Simulation summary

## Ti2WPb [P4/nmm]
GGA-PBEsol results
volume: 19.2 Å^3/atom

## orthorhombic AlBCuO₄ [Pnma]
r2SCAN+U results
calculated energy band gap: 1.89 eV

## tetragonal AgBe₅Cu₉Si₅Te₂₀ [I4̄]
r2SCAN+rVV10 results
volume: 25.0 Å^3/atom

## ThSb3N [P21/m]
r2SCAN+rVV10 results
G-modulus: 31 GPa
Young's modulus: 81 GPa

## LiBa3Cu5Ag [P21/m]
r²SCAN results
net magnetization: 0.00 μB per atom

## LiNb3O8 [P21/c]
r²SCAN results
E_form: -2.86 eV/atom

## trigonal Li₂O₂Sr [P3̄m1]
HSE results
volume: 11.9 Å^3/atom

## tetragonal MnNi₁₆O₃₂Si₇ [P4̄2m]
r2SCAN+U results
volume: 9.4 Å^3/atom

## Cs4BeGa3Ti3O12(AsO4) [P1]
r²SCAN results
crystallographic density Dx: 4.07 g/cc
ΔE vs. competing phases: 14 meV/atom
cohesive energy per atom: 5.24 eV/atom

## monoclinic Ca₂Lu₂O₉Si₂ [P2₁/c]
HSE results
calculated min. direct gap: 6.32 eV

## trigonal AlGaMo [P3₂12]
r²SCAN results
G-modulus: 38 GPa
Young's modulus: 104 GPa

## orthorhombic KO₂ [Immm]
r²SCAN results
crystallographic density Dx: 2.34 g/cc
ΔE vs. competing phases: -63 meV/atom
cohesive energy per atom: 3.12 eV/atom
experiment: KO2 (tetragonal, I4/mmm): density 2.14 g/cm³ (298 K)